Calculated properties

Formula	Symmetry	System	Method	Remark	Result
CdHg2ZnS2Se2	Pmm2	-	Stillinger-Weber (force field)	-	volume 25 Å³ per atom
ThSbSe	No. 129	neutral missing Se atom, 24-atom supercell, referenced to the pure elements	MACE-MPA-0 (machine-learned potential)	-	formation energy 4.2 eV
romarchite (stannous oxide)	-	neutral missing Sn atom, supercell of 32 atoms	rev-vdW-DF2	-	density of states within about 0.4 eV of the Fermi level 0.133 states/eV per atom
ordered Hf0.5Zr0.5S2	No. 10	free-standing 2D crystal, 3-layer-thick film	MACE-MPA-0+D3(BJ) (machine-learned potential)	-	cleavage energy 0.4 J/m²
GaFeO3	R32	In substituting for Ga, 1 in 8	PBEsol+U	not the ground state	net spin moment of the cell 40 μB; largest spin moment on one atom 4.245 μB
CuO	P42/mmc	(101) surface, 5.1 Å film	PBE+U	-	density of states within about 0.2 eV of the Fermi level 0.553 states/eV per atom
ordered AlSe0.5S0.5	No. 164	free-standing 2D crystal, 2-layer-thick film	PBE+D3(BJ)	-	ionization potential 5.8 eV
intermetallic Mn3Cu2AuSn2	No. 6	-	GGA-PBE	-	volume 16 Å³ per atom